DFT-r2SCAN predicts that TaVCrRu in P4mm has an absorption of a small sphere in water (400 to 700 nm) of 8.6 μm²/μm³ and an absorption of a small sphere in water (700 to 1350 nm) of 2.7 μm²/μm³.
DFT-r2SCAN predicts that Pd3Ag2Au in P2_1/m has an absorption of a small sphere in water (400 to 700 nm) of 21 μm²/μm³ and an absorption of a small sphere in water (700 to 1350 nm) of 5.4 μm²/μm³.
DFT-r2SCAN gives Ta2Cr3Ga in R-3m an absorption of a small sphere in water (400 to 700 nm) of 11 μm²/μm³ and an absorption of a small sphere in water (700 to 1350 nm) of 3.6 μm²/μm³.
DFT-r2SCAN gives YScZn2 in P4/mmm an absorption of a small sphere in water (400 to 700 nm) of 16 μm²/μm³ and an absorption of a small sphere in water (700 to 1350 nm) of 6.4 μm²/μm³.
DFT-r2SCAN gives Ca2RhIrN2 in Pmmm an absorption of a small sphere in water (400 to 700 nm) of 25 μm²/μm³ and an absorption of a small sphere in water (700 to 1350 nm) of 8.3 μm²/μm³.
DFT-r2SCAN gives Cu6GaSn in Pmm2 an absorption of a small sphere in water (400 to 700 nm) of 21 μm²/μm³ and an absorption of a small sphere in water (700 to 1350 nm) of 1.6 μm²/μm³.
DFT-r2SCAN predicts that Sc4AgGa2Al in R-3m has an absorption of a small sphere in water (400 to 700 nm) of 15 μm²/μm³ and an absorption of a small sphere in water (700 to 1350 nm) of 4.3 μm²/μm³.
DFT-r2SCAN gives ZrNi5Zn7 in Imm2 an absorption of a small sphere in water (400 to 700 nm) of 17 μm²/μm³ and an absorption of a small sphere in water (700 to 1350 nm) of 4.2 μm²/μm³.
DFT-r2SCAN gives La3CoGa10 in Pmmm an absorption of a small sphere in water (400 to 700 nm) of 13 μm²/μm³ and an absorption of a small sphere in water (700 to 1350 nm) of 4.8 μm²/μm³.
DFT-r2SCAN predicts that YbRuRhGe2 in I-4m2 has an absorption of a small sphere in water (400 to 700 nm) of 17 μm²/μm³ and an absorption of a small sphere in water (700 to 1350 nm) of 7.1 μm²/μm³.
DFT-r2SCAN predicts that Ni3CuSi6 in R-3m has an absorption of a small sphere in water (400 to 700 nm) of 13 μm²/μm³ and an absorption of a small sphere in water (700 to 1350 nm) of 6.2 μm²/μm³.
DFT-r2SCAN predicts that Sr3Ag4Si2 in C2/m has an absorption of a small sphere in water (400 to 700 nm) of 34 μm²/μm³ and an absorption of a small sphere in water (700 to 1350 nm) of 5.4 μm²/μm³.